DFT results

* Ga4NbO8 [C2/m]: hybrid DFT (HSE06) theoretical energy band gap 1.47 eV
* cubic double perovskite barium magnesium tungstate: DD-r²SCANH with spin-orbit coupling theoretical energy band gap 5.23 eV
* NaGeTaO5 [C2/c]: hybrid DFT (HSE06) theoretical energy band gap 5.13 eV
* Ni5Si2 [P4/mmm]: DFT (r2SCAN) theoretical energy band gap 0.00 eV
* Cu2GeTe2S [Cc]: DFT (r2SCAN) theoretical energy band gap 0.00 eV
* TlZnAsO4 [P21]: hybrid DFT (HSE06) theoretical energy band gap 4.50 eV
* CaPt7(SO4)8 [P-1]: hybrid DFT (HSE06) theoretical energy band gap 3.74 eV
* BaCd2V2O8 [I41/acd]: r²SCAN+U theoretical energy band gap 3.29 eV